Computed values

NaFeP in P4/nmm, at 3 GPa
functional: DFT-r2SCAN
mean atomic volume: 15.0 Å³/atom

cubic LiMnAu2 in #225
functional: TM
calculated band gap: 0.00 eV

monoclinic C2H8MnN2O4Te2 in #14, under 8 GPa
functional: DD-RSH-CAM
calculated band gap: 3.39 eV

GaB2As3 in P63mc, on the lattice of AlB2As3
functional: DFT (LDA)
density of states N(E) averaged over approximately EF ± 0.4 eV: 0.096 states/eV per atom

cubic MoCu3Te4 in #215
functional: DFT-HSE06
remark: doubtful: a missing or small moment may come from starting with too little spin, or none
density of states N(E) averaged over approximately EF ± 0.2 eV: 0.621 states/eV per atom

trigonal PdAuSb2 in #164
functional: mBEEF
density of states N(E) averaged over approximately EF ± 0.2 eV: 0.392 states/eV per atom
avg. Fermi velocity vF: 7.991 10⁵ m/s

SrIn2O4 in C2/m, on the lattice of SrBi2O4
functional: vdW-DF2
calculated band gap: 0.62 eV
experiment: unstrained SrIn2O4 (tunnel structure, Pnma): band gap 3.6 eV

tetragonal BaMg2GaO4F in #140
functional: DFT-r2SCAN
electron band mass: 0.36 m0